Q: What does DFT-LDA give for antifluorite K<sub>2</sub>O [Fm-3m] (-0.8% axial strain in the [111] direction)?
A: The lowest optical phonon at the zone centre (negative if imaginary) is 164.2 cm⁻¹.

Q: What does GGA-PBEsol give for V<sub>2</sub>O<sub>5</sub> [Cmmm]?
A: The density is 3.788 g/cm³, the mean distance to the nearest neighbour is 1.809 Å, the lattice constant a is 3.624 Å, the lattice constant b is 12.15 Å, the lattice constant c is 3.620 Å and the mean distance from the V site to its 6 nearest neighbours is 1.871 Å.
In experiments on V2O5 (orthorhombic, Pmmn), the density is 3.35 g/cm³ (theoretical density).

Task: estimate the GGA-PBE result for Zr<sub>2</sub>InS<sub>3</sub> [P-3m1].
Answer: energy of formation -1.27 eV per atom

Q: What does CHGNet 0.3.0 (machine-learned potential) give for delafossite ScCuO2 [R-3m] (+0.75% shear strain between [11-20] and [1-100])?
A: The energy relative to the unstrained cell is 0.098 meV/atom and the shear stress is 0.311 GPa.

Task: estimate the GW (G₀W₀@PBE) result for wurtzite AlN ((0001) plane strained biaxially by +1.5%, remaining dimensions unchanged).
Answer: calculated band gap 5.13 eV
Experimentally, unstrained AlN (wurtzite, P63mc) has a band gap of 6.2 eV (300 K, direct).

Q: What does SevenNet-0 (machine-learned potential) give for ordered Sn<sub>0.5</sub>Ge<sub>0.5</sub>O<sub>2</sub> [Cmmm] (under +2.25% shear between [010] and [001])?
A: The energy relative to the unstrained cell is 1.182 meV/atom and the shear stress is 1.510 GPa.

Task: estimate the GGA-PBE result for YNiSi [Pnma].
Answer: volume 17.1 Å³ per atom

Task: estimate the GGA-PBEsol result for Zn2SSe [Pmn21].
Answer: volume 20.8 Å³ per atom

Q: What does GGA-PBE give for TiPt3Si3Ge [Pm] (-2% uniaxial strain along [010])?
A: The lattice constant a is 5.633 Å, the lattice constant b is 3.557 Å, the lattice constant c is 6.330 Å, the density is 10.34 g/cm³, the mean distance to the nearest neighbour is 2.466 Å and the shortest distance from Pt to its first shell of neighbours is 2.422 Å.

Q: What does GGA-PBEsol give for K<sub>2</sub>MgH<sub>4</sub> [I4/mmm] (+2.4% (001) biaxial strain)?
A: The lowest optical phonon at the zone centre (negative if imaginary) is 105.7 cm⁻¹, the mean electronic relative permittivity is 3.277, the long-wavelength refractive index (mean over directions) is 1.810 and the birefringence (extraordinary less ordinary index) is -0.047.

Task: estimate the GGA-PBEsol result for beta-InGaO<sub>3</sub>.
Answer: shortest distance from Ga to its first shell of neighbours 1.829 Å and longest distance from Ga to its first shell of neighbours 1.873 Å

Q: What does PET-MAD-S 1.6+D3(BJ) (machine-learned potential) give for Ba<sub>2</sub>SnPbO<sub>6</sub> [Fm-3m] (-2% (001) biaxial strain) (remark: without LO-TO splitting)?
A: The top optical phonon is 771 cm⁻¹.

Q: What does DFT-LDA give for ScZrCo<sub>2</sub>In [Cmmm] (at 5 GPa) (remark: doubtful)?
A: The shortest distance from Co to its first shell of neighbours is 2.335 Å.

Task: estimate the RPBE result for L12 NiAu<sub>3</sub>.
Answer: shear modulus (Hill average) 19.12 GPa, Young's modulus (Hill average) 54.85 GPa, elastic constant C11 147.1 GPa, elastic constant C12 135.3 GPa, elastic constant C44 39.75 GPa and Poisson's ratio (Hill average) 0.434

Task: estimate the DFT-LDA result for In5P3As2 [I-4m2].
Answer: elastic constant C44 41.43 GPa, Poisson's ratio (Hill average) 0.294, Vickers hardness (empirical estimate) 4.746 GPa, longitudinal speed of sound in a polycrystal 4.542 km/s, transverse speed of sound in a polycrystal 2.453 km/s and elastic Debye temperature 275.2 K

Task: estimate the PBE+U result for Na3Ag2CoO4 [Pmn21].
Answer: energy of formation -1.10 eV per atom

Q: What does GGA-PBE give for rock-salt InSb [Fm-3m]?
A: The density of states within about 0.2 eV of the Fermi level is 0.670 states/eV per atom and the mean Fermi velocity is 9.570 10⁵ m/s.

Task: estimate the r²SCAN result for RuAl<sub>2</sub> [Fddd] (+2% strain along [100], no Poisson relaxation).
Answer: calculated smallest direct gap 1.288 eV

Q: What does PBE0 give for Sc2InGaN4 [P3m1] (P3m1 order with 10% unlike pairs)?
A: The calculated band gap is 3.03 eV.

Q: What does rev-vdW-DF2 give for TaSiC2 [Pm] (-0.75% uniaxial strain along [001])?
A: The density of states within about 0.4 eV of the Fermi level is 0.340 states/eV per atom.

Task: estimate the PBE0@PBE result for cubic perovskite CsCdF3 [Pm-3m, no. 221] (-1% [110] uniaxial strain).
Answer: calculated smallest direct gap 7.485 eV

Task: estimate the GGA-PBEsol result for GeSi3O8 [C2/m] (+2% biaxial strain in the (100) plane) (remark: without LO-TO splitting).
Answer: top optical phonon 873 cm⁻¹

Q: What does GGA-PBE give for B<sub>5</sub>AlSb<sub>6</sub> [Cm] (remark: doubtful)?
A: The mean electron mass is 0.30 electron masses.

Q: What does GGA-PBEsol give for PdPtCo<sub>2</sub>O<sub>4</sub> [C2/m] ((100) plane strained biaxially by +3%, remaining dimensions unchanged) (remark: doubtful)?
A: The energy relative to the unstrained cell is 25.64 meV/atom.